Q: What does rev-vdW-DF2 give for an ordered monolayer of the phosphonic acid C12H24F3O3P (R-PO(OH)2 → RPO3H* + ½ H2, R = 12,12,12-trifluorododecyl) on pristine (111) facet of Ir (grafting density 3.14 molecules/nm², 1 per simulation cell) (remark: not checked against measurements)?
A: The work function of the uncoated surface is 5.79 eV.

Q: What does r²SCAN give for As at the Σ19 (116)[1$\bar{1}$0] STGB in bcc Mo (area per solute atom of 0.61 nm²) (remark: only its sign was checked against measurements)?
A: The Rice-Wang change in the work of separation per solute atom (negative if embrittling) (solute at its most stable site on either fracture surface) is -1.56 eV and the change in the work of separation per area (solute at its most stable site on either fracture surface) is -0.41 J/m².

Q: What does ωB97M-V//ωB97X-D3(BJ) give for the gas-phase dissociative electron attachment e⁻ + MgCp(CF3) → Mg(CF3)⁻ + Cp (remark: not checked against measurements)?
A: The thermochemical threshold energy at 0 K is 2.06 eV.

Task: estimate the r²SCAN-D4/SMD//B3LYP-D4 result for the aqueous reaction H2O + [SiF3(SiH2BH3)]⁻ → SiF3(OH) + [SiH3(BH3)]⁻ (undissociated molecules at 1 mol/L in pure water, no explicit solvent) (remark: checked against only a few measurements).
Answer: Gibbs energy of reaction at 25 °C -94.9 kJ/mol

Task: estimate the PBEsol ΔSCF on r²SCAN+rVV10 geometries result for a surface O atom (bonded to 2 Zr, and to Si of the adsorbate; level with the adsorbate-free surface's top heavy atom) beside intact adsorbed Si2H6 on bare, unpassivated ($\bar{1}$11) surface of the monoclinic polymorph of ZrO$_{2}$ (at a coverage of 0.75/nm²) (remark: its lab check passed, but had no case like this; at best metastable, as a reacted form is lower).
Answer: core-level O 1s binding energy (from the vacuum level of the adsorbate-free surface, calibrated to one measured line) 535.28 eV and core-level O 1s binding-energy shift (relative to the substrate's own line) -0.05 eV

Task: estimate the DD-r²SCAN result for the vacancy–sulfur complex (V$_\text{O}$–S$_\text{O}$) in β-Ga$_{2}$O$_{3}$ (ground-state structure at each charge state q) (remark: its two charges lie on unlike sites or axes; not checked against measurements).
Answer: transition level above valence band (+2/0) 3.69 eV, pressure coefficient of the transition level's height above the valence band (+2/0) -27 meV/GPa and pressure coefficient of the transition level's depth below the conduction band (+2/0) 71 meV/GPa

Task: estimate the HSE06-D3(BJ)//r²SCAN+rVV10 result for the etch step (*Si)SiCl3 → *SiCl + SiCl2(g) (SiCl2 leaving; once the site has reacted with 2 HCl) on (110) surface of silicon with every outermost atom terminated by a single hydrogen atom (1.25 nm² slab model) (remark: r2SCAN+rVV10 missed its lab check on barriers; a higher saddle may lie on the way; a lower path may exist; other bonds change too).
Answer: activation barrier 0.83 eV

Q: What does HSE give for iridium incorporated on the aluminum sublattice in α-Al$_{2}$O$_{3}$ (charge +3, spin 3/2, about C3 symmetry, nucleus: O with 4 Al at 1.84 to 2.03 Å, 3.49 Å from the atom with the most spin, mean of 3 alike)?
A: The net p spin on the atom (in its PAW sphere) is 0.019 electrons.

Q: What does HSE give for a vacant Si site near the boundary between Si$_{2}$N$_{2}$O and a Si(001) substrate (d = 0.9 Å into Si from interface 1, site coordinated by 2 N and 2 Si atoms) (remark: one site in one model; one charge is only metastable; a nearby site is lower; a lower state of another sort isn't counted; includes a wider rearrangement of the stack; the carrier is trapped on other atoms nearby; its rebonding leaves an atom further out short of a bond; this method missed its lab check; includes rebonding)?
A: The vertical level above valence band of Si (charge -2 to -1) is 0.93 eV, the relaxation energy after the vertical transition (charge -2 to -1) is 0.29 eV and the mass-weighted displacement ΔQ between the charge states (-1/-2) is 10.4 amu^½ Å.

Q: What does HSE give for a single F-for-O substitution in an amorphous oxide with cation composition In:Ga:Zn = 3:1:2 (averaged over sites) (remark: a learned potential made the glass; not checked against measurements; the sites that gave a value needn't be typical; some of the neutral vacancies are shallow in r2SCAN, and may ionise in a larger cell)?
A: The Fermi level, counted upwards from the conduction band minimum, at which the ion takes two electrons and parts into a neutral O vacancy and a distant ion (charge +1) is 0.60 eV.

Q: What does HSE give for O interstitial near the Si$_{4}$O$_{5}$N$_{2}$–Si(001) interface (2.7 Å deep in a-Si$_{4}$O$_{5}$N$_{2}$ from interface 1, 1 N + 1 Si bonded in charge state 0, 2 Si bonded in charge state -2) (remark: one site in one model; not converged with the cell's size; this method missed its lab check)?
A: The effective correlation energy U (charge -1) is 0.17 eV.

Q: What does ωB97M-V/SMD//B3LYP-D4 give for HF-induced B–O bond rupture in aqueous solution for the borosilicate glass model B(OH)$_{2}$-OSi(OH)$_{3}$ (extra explicit waters: 4, etchant: 1 M, mechanism: associative) (remark: this method missed its lab check; the change with temperature is unreliable)?
A: The Gibbs energy barrier at 80 °C (largest rise from the reactants or any minimum reached first) is 62.0 kJ/mol and the log10 of the Eyring rate per bond in s⁻¹ (80 °C, 1 mol/L of etchant) is 3.7.